First-principles data

- tetragonal MgTi(101) slab (P4/nmm, no. 129), 13.7 Å thick film: HSE06 (remark: doubtful: it includes the strain energy of another functional's geometry) γ_surf 1.4 J m⁻²
- monoclinic GeS₃Si (P2₁/c, no. 14), freestanding sheet, 2-layer slab: r²SCAN+rVV10 valence band maximum below the vacuum level 6.1 eV
- rhombohedral Ge₂N₄Si (R3m, no. 160), point defect B_{Si} (4-fold site), 1-in-4 replacement: PBEsol substitutional energy 3.7 eV
- monoclinic Ba₂O₈Zr₃(110) slab (C2/m, no. 12), 17.2 Å thick film: r2SCAN valence band maximum below the vacuum level 5.2 eV
- orthorhombic AlCoTi (Cmcm, no. 63): HSE06 density of states within about 0.2 eV of the Fermi energy 0.267 states/eV per atom
- monoclinic NbS₃Se₅W₃ (Pm, no. 6), point defect P_{S} (site 2 of 3), 1-in-6 replacement: rVV10 density of states within about 0.4 eV of the Fermi energy 0.424 states/eV per atom
- monoclinic Hf₂Ni₄Si₄Zr (C2/m, no. 12), neutral point defect V_{Si} (6-fold site), 33-atom supercell: HSE06 (remark: doubtful: a label or description may not fit the structure that was computed) density of states within about 0.4 eV of the Fermi energy 0.295 states/eV per atom
- trigonal Al₂Ga₆N₇P (P3m1, no. 156), neutral point defect P_{N} (site 5 of 7), 48-atom supercell: PBEsol density of states within about 0.4 eV of the Fermi energy 0.064 states/eV per atom